First-principles data

With r²SCAN+D3(BJ)-ATM, we obtain for MgCdHg2Te4 (space group Pm) a harmonic mean of the directional hole effective masses of 0.190 m0.
Calculations on Ac2NTeI (space group C2/m) with PBEsol yield a harmonic mean of the directional hole effective masses of 0.808 m0 and a highest Gamma-point phonon wavenumber of the calculated cell of 446.1 cm⁻¹.
With LDA, we obtain for Mg3HfZrTiN6 (space group C2) a harmonic mean of the directional hole effective masses of 0.449 m0.
With PBEsol, we obtain for LiZrPtGa (space group F-43m) a harmonic mean of the directional hole effective masses of 0.686 m0, a GH of 69.89 GPa, a Hill-averaged Young's modulus of 180.2 GPa, a second-order elastic constant C11 of 194.7 GPa and a second-order elastic constant C12 of 116.8 GPa.
With TM, we obtain for AgHgAlTe3 (space group Cm) (remark: doubtful) a harmonic mean of the directional hole effective masses of 0.148 m0.
Calculations on Ge5SiN8 (space group R-3m) with PBEsol yield a harmonic mean of the directional hole effective masses of 0.758 m0, a GH of 178.7 GPa, a Hill-averaged Young's modulus of 431.0 GPa, a second-order elastic constant C11 of 524.1 GPa and a second-order elastic constant C12 of 127.2 GPa.
With r2SCAN, we obtain for CsRbLi2ZrSe4 (space group P2) a harmonic mean of the directional hole effective masses of 1.066 m0.
Calculations on K4ZnSb2 (space group R-3m) with r2SCAN (remark: doubtful) yield a harmonic mean of the directional hole effective masses of 1.747 m0.
Calculations on TiAs2O6H2 (space group P-3) with SCAN+rVV10 yield a harmonic mean of the directional hole effective masses of 1.039 m0.
With r2SCAN, we obtain for Ba2ScTaO6 (space group P4/mmm) (remark: doubtful) a harmonic mean of the directional hole effective masses of 0.840 m0.
With r2SCAN, we obtain for BeHgSi2P4 (space group I-4) a harmonic mean of the directional hole effective masses of 0.292 m0.
With r2SCAN, we obtain for PbGeTeO6 (space group P312) a harmonic mean of the directional hole effective masses of 0.654 m0.
With LAK, we obtain for GaNbO4 (space group I-4m2) a harmonic mean of the directional hole effective masses of 1.433 m0.
Calculations on NaLi2As (space group R3m) with HSE06 (remark: doubtful) yield a harmonic mean of the directional hole effective masses of 0.363 m0.
Calculations on Ag4Au2TaNbS8 (space group P-4m2) with r²SCAN-L yield a harmonic mean of the directional hole effective masses of 0.736 m0 and a ΔE_mix vs. P-4m2 Ag6TaNbS8 and P-4m2 Au6TaNbS8 of 0.235 meV per atom.
Calculations on HfSnGe2O8 (space group P2/m) with AM05 yield a harmonic mean of the directional hole effective masses of 1.494 m0.
Calculations on Na2PtI2Br4 (space group P-1) with r²SCAN+D3(BJ) (remark: doubtful) yield a harmonic mean of the directional hole effective masses of 2.342 m0.
Calculations on Sn2TiS2Se4 (space group P-3m1) with r²SCAN+D3(BJ) yield a harmonic mean of the directional hole effective masses of 0.495 m0.
With r2SCAN, we obtain for HgBiOS (space group C2) (remark: doubtful) a harmonic mean of the directional hole effective masses of 1.521 m0.
With r2SCAN, we obtain for SrP4 (space group P21/c) a harmonic mean of the directional hole effective masses of 0.455 m0.
With PBEsol, we obtain for FrCs4HBr4 (space group I4/m) (remark: doubtful) a harmonic mean of the directional hole effective masses of 2.324 m0.
Calculations on Rb2PbZnF6 (space group Fm-3m) with mTASK yield a harmonic mean of the directional hole effective masses of 0.824 m0.
With PBEsol, we obtain for Rb2ThCl4IBr (space group Cm) (remark: doubtful) a harmonic mean of the directional hole effective masses of 4.054 m0.
Calculations on RbCdIrBr6 (space group P312) with PBEsol (remark: doubtful) yield a harmonic mean of the directional hole effective masses of 2.355 m0.